Calculated properties

## LaNi9Sr2 (space group R-3m)
r2SCAN meta-GGA results
mean Bader charge (Sr): 1.18 e
mean Bader charge (La): 1.44 e
mean Bader charge (Ni): -0.42 e

## LaTaO4 (space group P2/c)
r2SCAN meta-GGA results
mean Bader charge (La): 2.23 e
mean Bader charge (Ta): 2.95 e
mean Bader charge (O): -1.30 e

## Ga2Te5 (space group C2/m)
r2SCAN+rVV10 results
mean Bader charge (Ga): 0.68 e
mean Bader charge (Te): -0.27 e

## K5O6Pu (space group C2/m)
r2SCAN+U results
mean Bader charge (K): 0.83 e
mean Bader charge (Pu): 2.69 e
mean Bader charge (O): -1.14 e

## C24H34CoN2O10 (space group P-1)
r2SCAN+rVV10 results
mean Bader charge (N): -1.34 e
mean Bader charge (H): 0.15 e
mean Bader charge (Co): 1.40 e
mean Bader charge (C): 0.37 e
mean Bader charge (O): -1.26 e

## GeLa2Pd5 (space group I4mm)
r2SCAN meta-GGA results
mean Bader charge (La): 1.60 e
mean Bader charge (Pd): -0.62 e
mean Bader charge (Ge): -0.10 e

## Hf2NbGa2 (space group P4/mbm)
r2SCAN meta-GGA results
mean Bader charge (Hf): 1.31 e
mean Bader charge (Nb): 0.22 e
mean Bader charge (Ga): -1.42 e

## CaAu8Ga4 (space group I4/mmm)
r2SCAN meta-GGA results
mean Bader charge (Ca): 1.48 e
mean Bader charge (Au): -0.50 e
mean Bader charge (Ga): 0.63 e

## C2KLaO6 (space group C2/c)
r2SCAN meta-GGA results
mean Bader charge (K): 0.89 e
mean Bader charge (La): 2.31 e
mean Bader charge (C): 2.36 e
mean Bader charge (O): -1.32 e

## Ba2Cu3Ge4Zn (space group P-4m2)
r2SCAN meta-GGA results
mean Bader charge (Ba): 1.23 e
mean Bader charge (Cu): -0.20 e
mean Bader charge (Zn): 0.13 e
mean Bader charge (Ge): -0.50 e

## CaPt2 (space group P63/mmc)
r2SCAN meta-GGA results
mean Bader charge (Ca): 1.42 e
mean Bader charge (Pt): -0.71 e

## AgAsS3Zn (space group Cc)
r2SCAN meta-GGA results
mean Bader charge (Ag): 0.45 e
mean Bader charge (Zn): 0.96 e
mean Bader charge (As): 0.90 e
mean Bader charge (S): -0.77 e